Computed values

rhombohedral Pt3Cu2 (#166), at 8 GPa / r2SCAN / lattice constant a 2.691 Å / lattice constant c 32.34 Å / density 17.50 g/cm³ / mean distance to the nearest neighbour 2.603 Å / shortest distance from Cu to its first shell of neighbours 2.600 Å / longest distance from Cu to its first shell of neighbours 2.691 Å